Computed values

formula & space group & case & measured & theory & result \\
\hline
tetragonal SnZrO4 & P-4m2, no. 115 & - & - & GGA-PBE & formation energy -2.45 eV atom⁻¹ \\
CuPt-ordered In2PAs & - & +0.5% uniaxial strain along [0001] & - & GGA-PBEsol & lattice parameter a 4.226 Å; lattice constant c 20.84 Å; density ρ 5.185 g/cm³; mean nearest-neighbor separation 2.574 Å; minimum first-shell distance around P 2.554 Å; maximum first-shell bond length around phosphorus 2.574 Å \\
monoclinic SnHfZn2O6 & P21/c, no. 14 & +3% biaxial strain in the (010) plane & - & GGA-PBEsol & computed band gap 2.01 eV \\
tetragonal TiNbHf2O8 & P-42m, no. 111 & - & - & r2SCAN+rVV10 & magnetic moment 0.08 μ_B/atom \\
monoclinic Ga3In2P5 & C2, no. 5 & - & - & GFN1-xTB (tight binding) & VRH shear modulus G 35.04 GPa; E_VRH 90.49 GPa; Hill-averaged Poisson ratio 0.291; theoretical Vickers hardness (Hv, empirical model) 5.292 GPa; polycrystalline P-wave velocity 5.339 km/s; polycrystalline transverse sound velocity 2.898 km/s \\
wurtzite CdSe & P63mc & - & band gap 1.75 eV (wurtzite, 298 K) & HSE & computed Eg^dir 1.573 eV \\
gamma-titanium monohydride & P42/mmc, no. 131 & at 7.5 GPa & - & LDA & DOS near EF (about ±0.2 eV) 0.568 states/eV per atom; ⟨vF⟩ 2.661 10⁵ m/s \\
rhombohedral HgSr2B2O6 & R-3m, no. 166 & -2% biaxial strain in the (0001) plane & - & PET-OMAD-S+D3(BJ) (machine-learned potential) & energy difference ΔE with respect to the unstrained lattice 8.542 meV/atom; mean biaxial stress (tension positive) -5.626 GPa \\